Compound & Space group & Method & Real relative permittivity (n² − k²) at 633 nm & Absorptive part ε2 of the complex permittivity for 633 nm light \\
\hline
La2Tc2Br & P63/mmc & r²SCAN+rVV10 & 4.3 & 14 \\
Nb4AuC2 & Cmcm, No. 63 & r2SCAN & 0.97 & 24 \\
La3MgAg4 & P4/mmm & r2SCAN & -8.3 & 16 \\
Zr5NbN6 & C2/m & r2SCAN & -17 & 4.6 \\
CeIrH3 & Cmcm, No. 63 & r2SCAN & 8.0 & 9.6 \\
TaNb2W5 & I4/mmm, No. 139 & r2SCAN & -5.3 & 20 \\
V3MoRu & C2/m, No. 12 & r2SCAN & 2.2 & 34 \\
YRuIn2 & Cmcm, No. 63 & r2SCAN & 7.0 & 19 \\